DFT results

| Formula | Symmetry | Case | Functional | Result |
|---|---|---|---|---|
| ordered Hf0.75Zr0.25O2 | Amm2, No. 38 | -1% axial strain in the [001] direction | r2SCAN | longest Zr–X distance (X = first-shell neighbor) 2.075 Å; average transverse strain 0.106 % |
| Y2ZrO5 (yttrium zirconium oxide) | C2/c, No. 15 | under biaxial strain of +0.75% in the (001) plane | PBEsol | longest Zr–X distance (X = first-shell neighbor) 2.154 Å; strain perpendicular to the (001) plane -0.815 % |
| Zr2NTe | Pmm2, No. 25 | under biaxial strain of -1.5% in the (100) plane | PBE | longest Zr–X distance (X = first-shell neighbor) 2.468 Å; strain perpendicular to the (100) plane 0.529 % |
| Hf2ZrRuN4 (hafnium zirconium ruthenium nitride) | Pmmm, No. 47 | - | r2SCAN | longest Zr–X distance (X = first-shell neighbor) 2.268 Å |
| Zr3S4 (zirconium sulfide) | Cmmm, No. 65 | under biaxial strain of -1.5% in the (100) plane | PBE | longest Zr–X distance (X = first-shell neighbor) 2.660 Å; strain perpendicular to the (100) plane 1.503 % |
| PbZrO3 | Amm2 | -0.8% biaxial strain in the (010) plane | r2SCAN | longest Zr–X distance (X = first-shell neighbor) 2.215 Å; strain perpendicular to the (010) plane 0.617 % |
| ZrCS | C2/m | -2% biaxial strain in the (001) plane | PBE | longest Zr–X distance (X = first-shell neighbor) 2.723 Å; strain perpendicular to the (001) plane 1.461 % |
| HfZrNbN3 (hafnium zirconium niobium nitride) | Imm2, No. 44 | - | PBE | longest Zr–X distance (X = first-shell neighbor) 2.313 Å |
| monoclinic ZrO2 | P21/c | +0.75% biaxial strain in the (001) plane | PBE | longest Zr–X distance (X = first-shell neighbor) 2.311 Å; strain perpendicular to the (001) plane -0.693 % |
| ordered Hf0.5Zr0.5O2 | Pc, No. 7 | +1% axial strain in the [010] direction | PBE | longest Zr–X distance (X = first-shell neighbor) 2.296 Å |
| ZrNiSi2 | Pmc21 | - | r2SCAN | longest Zr–X distance (X = first-shell neighbor) 3.089 Å |
| ZrHf3Si4 | Pm | +2.4% biaxial strain in the (001) plane | PBE | longest Zr–X distance (X = first-shell neighbor) 2.904 Å; strain perpendicular to the (001) plane -1.873 % |
| ZrHfGe2Se8 | C222, No. 21 | P = 2 GPa | PBEsol | longest Zr–X distance (X = first-shell neighbor) 2.622 Å; change in cell volume -12.54 % |
| ZrHf3S7Se | Cm, No. 8 | -2.4% axial strain in the [010] direction | PBE+D3(BJ) | longest Zr–X distance (X = first-shell neighbor) 2.667 Å; average transverse strain 0.389 % |
| BaPbZr2O6 (barium lead zirconium oxide) | Cm, No. 8 | under biaxial strain of -1.5% in the (100) plane | PBEsol | longest Zr–X distance (X = first-shell neighbor) 2.157 Å; strain perpendicular to the (100) plane 1.296 % |
| ordered Hf0.625Zr0.375N | Cm, No. 8 | -2% axial strain in the [010] direction | PBEsol | longest Zr–X distance (X = first-shell neighbor) 2.309 Å; average transverse strain 0.583 % |